DFT results

Task: estimate the HSE06 on r2SCAN geometries result for an O atom (bonded to 2 In and 1 Zn at 1.91 to 2.10 Å) in InGaZnO4 in the amorphous phase (defect-free quenched configuration #6) (remark: such values missed their lab check; a learned potential made the glass).
Answer: ¹⁷O quadrupole coupling C_Q (eQV_zz/h) 5.67 MHz

Task: estimate the DFT-HSE06 result for the H–Si complex (H_i–Si_N) in beta-silicon nitride (charge +1, spin 1/2, on the N site with 3 Si at a mean 1.74 Å, about Cs symmetry, nucleus: Si with 1 H at 1.47 Å and 3 Si at 2.19 to 2.36 Å, part of the defect and with the most spin) (remark: this charge is never the stable one).
Answer: N↑ − N↓ in the atom's Voronoi cell 0.379 electrons, s contribution to the site's PAW-sphere spin magnetisation 0.033 electrons, p-orbital spin population in the atom's PAW sphere 0.176 electrons and d contribution to the site's PAW-sphere spin magnetisation 0.007 electrons

Task: estimate the LC-ωPBE-D3(BJ)/SMD//B3LYP-D4 with no outer waters result for the aqueous-phase reaction of [Co(H3SiO4)(H2O)5]⁺ with H3SiO4⁻ giving [Co(H3SiO4)2(H2O)4] + H2O (ligand, in any protonation state: silicate) (remark: the same calculation in ωB97M-V/SMD missed its lab check; the method's mean absolute error on like measurements is 8.8 log units).
Answer: lg K for complex formation at 25 °C 8.6

Q: What does transition-state theory on optB88-vdW//r2SCAN+rVV10 (no better than guessing on published processes) give for the initial uptake of HfI4 with no inhibitor on Mo(110) (clean) vs. a-SiO2 (4.1 OH nm⁻²) (precursor pressure at the surface 10 Pa) (remark: r2SCAN+rVV10 missed its lab check on sticking probabilities; first steps on ideal surfaces, not a film's selectivity; one patch of a glass that a learned potential made; the reference surface relaxed to a lower form; the slab has a lower form; this approach missed its lab check on selectivity; uptake on Mo(110) may be too high)?
A: The orders of magnitude by which uptake on Mo(110) is faster than on SiO2 at 150 °C is 0.0, the orders of magnitude by which uptake on Mo(110) is faster than on SiO2 at 250 °C is 0.0 and the orders of magnitude by which uptake on Mo(110) is faster than on SiO2 at 350 °C is 0.0.

Task: estimate the transition-state theory on optB88-vdW//r2SCAN+rVV10 result for the reaction [C2H3O2]* + MoCl5 → Cl* + [C2H3O2]MoCl4* at a full inhibitor layer of acetic acid (bound by AcOH → C2H3O2* + ½ H2; 7.2 per nm²), less one molecule per cell, on bare Pt(111) surface (lateral cell area 1.67 nm², under 10 Pa of gas) (remark: not checked against measurements; a product has no bond to the surface, and might desorb; each molecule is taken to wait as the bound ion; with estimated vibrations).
Answer: base-10 logarithm of the reverse rate coefficient in s⁻¹ at 400 °C 4.9

Task: estimate the detailed balance with unit sticking on rev-vdW-DF2 result for SiCl2* on Ru(0001) (remark: this method missed its lab check on binding energies).
Answer: log10 of the desorption rate constant in s⁻¹ at 200 °C -17.9, log10 of the desorption rate constant in s⁻¹ at 300 °C -11.9 and log10 of the desorption rate constant in s⁻¹ at 400 °C -7.7

Q: What does HSE06 on r2SCAN geometries give for a Zn atom (bonded to 4 O; 3.67 Å from the defect) at an O vacancy holding one H (charge +1; as H on metal; the missing O was bonded to 3 In; nearest metals In at 2.1 Å, In at 2.2 Å, In at 2.9 Å, In at 3.5 Å and Zn at 3.6 Å) in amorphous In-Zn oxide (In:Zn = 1:5) (remark: such values missed their lab check; a learned potential made the glass)?
A: The electric quadrupole interaction constant C_Q(⁶⁷Zn) is 24.0 MHz.

Task: estimate the r2SCAN+rVV10 result for one N2 molecule in borophosphosilicate glass with three B and two P to 14 Si (modelled as Si28B6P4O75) (remark: not checked against measurements; the glass is a bond-switching model).
Answer: E(host + gas) − E(host) − E(free gas) at the most stable site (median of 5 cells) -0.27 eV and energy of solution from the free gas into the most stable site, zero-point energy included (negative if bound, median of 5 simulation cells) -0.24 eV

Q: What does DFT-PBEsol give for the vacancy–Cr complex (V_Ti–Cr_Ti) in C54-titanium disilicide (in the lowest-energy configuration along its migration path) (remark: a rival form or path lies close; not checked against measurements)?
A: The relaxation volume ΔV_rel is -11.0 Å³.

Q: What does DFT-PBEsol give for the band of the bend of OH bonded to Si (mixed with the Si-O stretch of OH bonded to Si; motion of the slab's own bonds; the highest in wavenumber of 3 such; one mode per cell) at the reacting site after the step Hf-O-H* + ZrCl4 → Hf-O-ZrCl3* + HCl (earlier: HfCl4 binds at O-H and loses Cl as HCl, then H2O replaces the grafted group's Cl with OH, releasing HCl (three times)) on alpha-cristobalite SiO2 (101) surface carrying 4.9 × 10¹⁴ single silanols/cm² (cell area 1.6 nm²) (remark: not checked against measurements; the product may have lower forms; rough, from few k-points)?
A: The infrared intensity per cell, sum of the two in-plane polarizations is 34 km/mol.

Q: What does PBEsol ΔSCF on r2SCAN+rVV10 geometries give for a C atom (bonded to H and 2 C) of intact adsorbed acetylacetone (enol) on Mo(110)-(2×1)-O (θ = 1/2, 3-fold hollow sites) (θ = 0.89 nm⁻²) (remark: not checked against measurements; at best metastable, as a reacted form is lower)?
A: The core-level C 1s binding-energy shift (relative to C bonded to H and 2 C in gaseous Hacac, after adding the adsorbate-free surface's work function) is -0.74 eV.

Q: What does r2SCAN+rVV10 give for an isolated W adatom on W(110) with 0.25 ML of Bi substituted into the surface layer (remark: this method missed its lab check on metal adatoms; the added element's arrangement is assumed; one such structure, met by chance)?
A: The E_ad from the free atom, after surface incorporation or rearrangement is -9.715 eV.